{"compound": "freestanding ZrO2 membrane with (010) faces and 4 cation layers, derived from the polar oIII polymorph (Pca2_1)", "system": "P ∥ c, 2 × (O → 2 F) per face, 27 Å² cell", "method": "LDA on r2SCAN+rVV10 geometries", "remark": "not checked against measurements; the bare film is only metastable; it may have no barrier to the lower form; only metastable", "ΔE_rxn per O exchanged for 2 F (clean-slab reference, HF consumed, H2O formed, negative if favored) [eV]": -2.466}
{"compound": "freestanding Hf0.5Zr0.5O2 membrane with (100) faces and 6 cation layers, derived from the antipolar orthorhombic Pbca polymorph", "system": "indices in the a, b, c = 10.0, 5.2, 5.1 Å setting, Hf/Zr alternating plane by plane, after adsorption of 2 H2O per side per 27 Å² cell", "method": "r2SCAN on r2SCAN+rVV10 geometries", "remark": "the same calculation in r2SCAN+rVV10 missed its lab check; the bare film is only metastable", "average adsorption energy E_ads per H2O molecule, referenced to the clean slab (negative if favourable) [eV]": -1.758}